rev-vdW-DF2 gives the decomposition of chemisorbed or physisorbed AlBrI3 to surface-bound AlBrI2 and I on Al/Sc-terminated Al3Sc(111) (remark: this method puts whole depositions too far uphill) a ΔE_rxn (species adsorbed separately) of -0.90 eV.
rev-vdW-DF2 gives the decomposition of chemisorbed or physisorbed CH3CN to surface-bound CH2CN and H on N/Ti-terminated TiN(100) (remark: not checked against measurements) a ΔE_rxn (species adsorbed separately) of 0.09 eV.
rev-vdW-DF2//r2SCAN+rVV10 predicts that the etch step *TiCl + *O + HF(g) + HF(g) → *TiCl-F + *O-H + HF(g) (HF splitting its H-F bond over TiCl and O, with a second HF as the proton's relay) on chlorine-covered rutile TiO2(110) with 2.6 on-top and 2.6 bridge-site Cl atoms per nm² (1.15 nm² supercell) (remark: not checked against measurements; includes the strain of a crowded layer; other bonds change too; sensitive to the slab's thickness; the product isn't quite the equation's) has a reaction energy from the separated reactants to the separated products of -1.04 eV, an energy of the adsorbed products relative to the separated reactants, before desorption of -1.63 eV and an energy of the desorbed gaseous product relative to its adsorbed state of 0.59 eV.
rev-vdW-DF2 predicts that the reaction MoF2* + H* → MoF* + HF* on Si-terminated hexagonal MoSi2(10-11) (remark: this method puts whole depositions too far uphill) has a ΔE_rxn (species adsorbed separately) of 0.91 eV.
rev-vdW-DF2 predicts that the surface reaction SiHOC(CH3)(CHC(CH3)(O))(ads) → acac(ads) + SiH(ads) on MnP-type RhSi(011) with Si termination (lattice parameters b < a < c) (acac: acetylacetonate) (remark: not checked against measurements) has a ΔE_rxn (species adsorbed separately) of 0.94 eV.
r2SCAN+rVV10//rev-vdW-DF2 gives the reaction Ru(CH3NC(CH3)NCH2)(Me-amd)(CO)2* → Ru(Me-amd)(CO)2* + CH3NC(CH3)NCH2* on Ru/Si-terminated CsCl-type RuSi(110) (Me-amd: N,N'-dimethylacetamidinate) (remark: this method puts whole depositions too far uphill) a ΔE_rxn (species adsorbed separately) of -0.78 eV.
rev-vdW-DF2 on r2SCAN+rVV10 geometries predicts that the reaction Sc-O + H2O → Sc-OH + H-O of one molecule with one Sc-O bond in amorphous-phase Sc2O3 (one typical site: 2.04 Å bond, attacked Sc with 5 O neighbors, leaving O with 4 Sc neighbors, angles to the bond 88°, 89° and 134°) (remark: the same calculation in r2SCAN+rVV10 missed its lab check on reaction energies; a learned potential made the glass; other bonds change too; the search is unsure in glasses with a metal; the molecule falls apart with no barrier; the attacked bond doesn't fully break) has a ΔE_rxn (vs. free molecule + empty glass, negative = favourable) of 0.83 eV.
HSE06-D3(BJ)//r2SCAN+rVV10 gives the reaction BH3(g) + Cl* → BH2* + HCl(g) (exchange with a surface group; the two bonds swap partners) at a surface Si atom on Cl-passivated Si(110) (1.25 nm² supercell) (remark: not checked against measurements; includes the strain of a crowded layer) a reaction energy from separated reactants to separated products of 0.32 eV.
r2SCAN+rVV10//rev-vdW-DF2 gives the decomposition of chemisorbed or physisorbed CH3NCH2CHN(CH2)CH3 to surface-bound CH3N(CH2)CHCHNCH3 and H on Co/Si-terminated CoSi(100) (remark: not checked against measurements; the slab's lower magnetic state isn't used) a ΔE_rxn (species adsorbed separately) of 0.01 eV.
r2SCAN+rVV10//rev-vdW-DF2 gives NHN* dissociation to N2* + H* at the (111) surface of copper (remark: not checked against measurements) a ΔE_rxn (species adsorbed separately) of -1.49 eV.
r2SCAN+rVV10 predicts that the reaction HfCl4 → HfCl3* + Cl* on Si-CH3-terminated amorphous SiO2 (4.1 groups per nm²) (surface cell area 1.45 nm²) (remark: not checked against measurements; may include the release of crowding strain; one patch of a glass that a learned potential made; the slab may have a lower form) has a reaction energy from the separated reactants to the adsorbed products of -1.33 eV.
rev-vdW-DF2//r2SCAN+rVV10 gives the reaction O-H* + SiMe3(NMe2) → O-SiMe3* + HNMe2 (SiMe3(NMe2) = (dimethylamino)trimethylsilane) on hydroxylated hexagonal La2O3(0001), with 10.0 OH per nm² (1.20 nm² cell) (remark: not checked against measurements; the slab has a lower form; the surface has many forms, and lower ones may exist) a reaction energy from the separated reactants to the adsorbed products of -1.61 eV, a reaction energy from the separated reactants to the separated products of -0.99 eV and an energy cost of desorbing the volatile by-product of 0.62 eV.
rev-vdW-DF2//r2SCAN+rVV10 predicts that the reaction O-H* + Hf(NMe2)4 → O-Hf(NMe2)3* + HNMe2 (Hf(NMe2)4 = tetrakis(dimethylamido)hafnium) at a full inhibitor layer of (dimethylamino)trimethylsilane (bound by SiMe3(NMe2) + H* → SiC3H9* + C2H7N; 2.7 per nm²) on a-WO3 surface (4.1 OH nm⁻²) representing the native oxide of tungsten (surface cell area 1.46 nm²) (remark: not checked against measurements; a surface atom is drawn up, over an unknown barrier; one patch of a glass that a learned potential made) has a reaction energy from the separated reactants to the adsorbed products of 0.78 eV and a reaction energy from the separated reactants to the separated products of 1.56 eV.
optB88-vdW//rev-vdW-DF2 gives the reaction W(N(CH3)2)* → W(CH3NCH2)* + H* on W(110) (remark: this method puts whole depositions too far uphill) a ΔE_rxn (species adsorbed separately) of -0.58 eV.
r2SCAN+rVV10//rev-vdW-DF2 gives the reaction SiCl3CH2CHCH2* → CH2CHCH2* + SiCl3* on Co/Si-terminated CoSi2(110) (remark: not checked against measurements) a ΔE_rxn (species adsorbed separately) of -0.46 eV.
r2SCAN+rVV10//rev-vdW-DF2 gives NH2* dissociation to NH* + H* at the (10-15) surface of ruthenium (remark: not checked against measurements) a ΔE_rxn (species adsorbed separately) of -0.09 eV.
r2SCAN+rVV10//rev-vdW-DF2 gives AlH2I* ⟶ AlH2* + I* at the Al-terminated (110) facet of γ-phase TiAl (remark: this method puts whole depositions too far uphill; a bond is so stretched that an adsorbate may be little more than its pieces; the slab's lower magnetic state isn't used) a ΔE_rxn (species adsorbed separately) of 0.41 eV.
optB88-vdW//rev-vdW-DF2 predicts that the reaction CH2CH* + O* → CH2C* + OH* on Ni(111) (remark: not checked against measurements) has a ΔE_rxn (species adsorbed separately) of -0.14 eV.
r2SCAN+rVV10//rev-vdW-DF2 gives the reaction MoO(NH3)* → Mo(NH2)(OH)* on Mo/N-terminated β-Mo2N(001) (remark: this method puts whole depositions too far uphill; the program warned about an electronic state) a ΔE_rxn (species adsorbed separately) of -0.53 eV.
optB88-vdW//rev-vdW-DF2 predicts that SiBr2Cl2(ads) → SiBr2Cl(ads) + Cl(ads) on Si-terminated NbSi2(10-12) (remark: not checked against measurements) has a ΔE_rxn (species adsorbed separately) of -1.22 eV.
optB88-vdW//r2SCAN+rVV10 gives the reaction SiMe(NMe2)3 → C7H20N3Si* + H* (by C-H scission; SiMe(NMe2)3 = tris(dimethylamino)(methyl)silane) on clean Mo(110) (surface cell area 1.12 nm²) (remark: not checked against measurements) an annealed-surface reaction energy, separated reactants to adsorbed products of -2.30 eV.
r2SCAN+rVV10 predicts that the reaction [C5HF6O2]* + Hf(NMe2)4 → NMe2* + [C5HF6O2]Hf(NMe2)3 (Hf(NMe2)4 = tetrakis(dimethylamido)hafnium) at a full inhibitor layer of hexafluoroacetylacetone (enol) (bound by Hhfac + NH2* → C5HO2F6* + NH3; 1.7 per nm²), less one molecule per cell, on amorphous Si3N4 with 4.3 NH2 and 4.3 NH per 100 Å² of surface (surface cell area 1.16 nm²) (remark: not checked against measurements; its edge-sharing tetrahedra may be unusually reactive; one patch of a glass that a learned potential made; the slab has a lower form) has a reaction energy from the separated reactants to the adsorbed products of -1.96 eV and a reaction energy from the separated reactants to the separated products of -0.93 eV.
r2SCAN+rVV10//rev-vdW-DF2 predicts that Al(N(CH3)2)2(acac)* → Al(N(CH3)2)(acac)* + N(CH3)2* on the Al/Rh-terminated RhAl(110) surface (acac: acetylacetonate) (remark: this method puts whole depositions too far uphill) has a ΔE_rxn (species adsorbed separately) of -0.31 eV.
RPBE//rev-vdW-DF2 predicts that CH3N(CH3)CHC* dissociation into N(CH3)2* and CHC* on the Al/Ni-terminated NiAl(110) surface (remark: not checked against measurements) has a ΔE_rxn (species adsorbed separately) of 0.60 eV.
optB88-vdW//rev-vdW-DF2 gives the reaction IrF* → Ir* + F* on Ir(111) precovered with 7.8 O per nm² (1.03 nm² cell) (remark: this method puts whole depositions too far uphill) a ΔE_rxn (species adsorbed separately) of 0.14 eV.
r2SCAN+rVV10 gives the reaction [C2H5O]* + Hf(NMe2)4 → NMe2* + [C2H5O]Hf(NMe2)3 (Hf(NMe2)4 = tetrakis(dimethylamido)hafnium) at a full inhibitor layer of ethanol (bound by EtOH + OH* → C2H5O* + H2O; 4.5 per nm²) on hydroxylated m-ZrO2(-111) with 4.5 bridging OH/nm² (surface cell area 1.33 nm²) (remark: not checked against measurements; other bonds change too) a reaction energy from the separated reactants to the adsorbed products of 0.09 eV and a reaction energy from the separated reactants to the separated products of 0.55 eV.
HSE06-D3(BJ)//r2SCAN+rVV10 predicts that the reaction Cl* + H* → HCl(g) (recombinative desorption) at neighbouring atoms of two dimers in one row (Si-Cl and Si-H) on Si(001)-(2×1):H with one C atom immediately below the reaction site, which is itself not part of the H coverage (2.36 nm² supercell) (remark: not checked against measurements) has a reaction energy ΔE_r to the isolated products of 3.29 eV, a reaction energy to the adsorbed products, before desorption of 3.00 eV and an energy needed to release the adsorbed product into the gas phase of 0.29 eV.
rev-vdW-DF2//r2SCAN+rVV10 predicts that the reaction O-H* + Ru(dmpd)2 → O-Ru(dmpd)* + Hdmpd (Ru(dmpd)2 = bis(2,4-dimethylpentadienyl)ruthenium) on Cu2O(100) with a bridging OH density of 5.6 nm⁻², as a model of the native oxide on Cu (surface cell area 1.43 nm²) (remark: not checked against measurements) has a reaction energy from the separated reactants to the adsorbed products of -0.16 eV, a reaction energy from the separated reactants to the separated products of 0.74 eV and an energy cost of desorbing the volatile by-product of 0.91 eV.
rev-vdW-DF2 gives the reaction CH3CH2CH2C* → CH3CH2CHC* + H* on Al-terminated Al3Ti(110) (remark: not checked against measurements) a ΔE_rxn (species adsorbed separately) of 0.26 eV.
optB88-vdW//r2SCAN+rVV10 predicts that the reaction O-H* + Hf(NMe2)4 → O-Hf(NMe2)3* + HNMe2 (Hf(NMe2)4 = tetrakis(dimethylamido)hafnium) at a full inhibitor layer of (dimethylamino)trimethylsilane (bound by SiMe3(NMe2) + H* → SiC3H9* + C2H7N; 2.5 per nm²), less one molecule per cell, on amorphous HfO2 with 6.7 OH/nm² (surface cell area 1.19 nm²) (remark: not checked against measurements; one patch of a glass that a learned potential made) has a reaction energy from the separated reactants to the adsorbed products of -1.58 eV and a reaction energy from the separated reactants to the separated products of -1.53 eV.
rev-vdW-DF2 gives the reaction CH3CHNCH3* → CH3CNCH3* + H* on Al-terminated θ-CuAl2(001) (remark: not checked against measurements) a ΔE_rxn (species adsorbed separately) of 0.78 eV.
optB88-vdW//r2SCAN+rVV10 predicts that the reaction MoF6 → MoF5* + F* at a full inhibitor layer of ethanol (bound by EtOH + OH* → C2H5O* + H2O; 5.4 per nm²), less one molecule per cell, on amorphous Al2O3 with 7.2 OH/nm² (surface cell area 1.11 nm²) (remark: not checked against measurements; one patch of a glass that a learned potential made; other bonds change too; the slab has a lower form) has a reaction energy from the separated reactants to the adsorbed products of -1.07 eV.